DFT results

## one-layer CuSbP₂S₆ sheet adopting the CuInP₂S₆ structure, uniform polarization reversal at fixed lattice, starting with the dipole pointing up, s is the path length over all atoms
r2SCAN+rVV10 results
remark: not checked against measurements
energy relative to the start at s = 0.32 Å: 32.4 meV per 10-atom cell
energy relative to the start at s = 0.69 Å: 112.3 meV per 10-atom cell
energy relative to the start at s = 1.06 Å: 164.7 meV per 10-atom cell
energy relative to the start at s = 1.45 Å: 176.8 meV per 10-atom cell
energy relative to the start at s = 1.71 Å: 175.9 meV per 10-atom cell
energy relative to the start at s = 2.08 Å: 155.3 meV per 10-atom cell